Computed values

Formula & Space group & Method & Heat of formation [eV atom⁻¹] & experimental value \\
\hline
TaTi5GeSb & #25 & r2SCAN & -0.38 & - \\
Li2KAs & #59 & r²SCAN+rVV10 & -0.71 & - \\
MgIBr & P3m1 & rev-vdW-DF2 & -1.29 & - \\
K2TeI2Cl4 & #87 & r2SCAN & -1.25 & - \\
RbSbTe2 & #166 & r²SCAN+rVV10 & -0.61 & - \\
Ba3Rh4 & Immm & r2SCAN & -0.15 & - \\
AlRhY2 & #225 & PBEsol & -0.54 & - \\
Ga2BaGe2 & #139 & PBE & -0.37 & - \\
Bi6NiI & #12 & r²SCAN+rVV10 & -0.03 & - \\
ScCuTeS & #11 & r2SCAN & -1.21 & - \\
LiCaSi2 & Pnma & r²SCAN+rVV10 & -0.46 & - \\
SrBaNH & #160 & r²SCAN+rVV10 & -0.75 & - \\
PdLi2F4 & #2 & vdW-DF-cx & -2.17 & - \\
TiGe2O6 & #146 & r²SCAN+rVV10 & -2.26 & - \\
elpasolite LaLiCs2Br6 & - & r²SCAN+rVV10 & -2.11 & - \\
WLi4O5 & #9 & r²SCAN+U & -2.36 & - \\
SnS & #129 & r²SCAN+rVV10 & -0.46 & SnS (Pnma): formation enthalpy -0.5275 eV/atom (298 K) \\
CaTlF3 & #12 & r²SCAN+rVV10 & -3.29 & - \\
Cd5B3O9I & #8 & r2SCAN & -1.76 & - \\
Ac2AsO4N3 & #2 & r²SCAN+rVV10 & -2.06 & - \\
RePTe & #31 & r²SCAN+rVV10 & -0.14 & - \\
Ba7B16O31 & #1 & r2SCAN & -2.85 & - \\
SnZrS4 & #10 & HSE06+D3 & -1.06 & - \\
Sr2GeO4 & #139 & HSE06 & -2.49 & - \\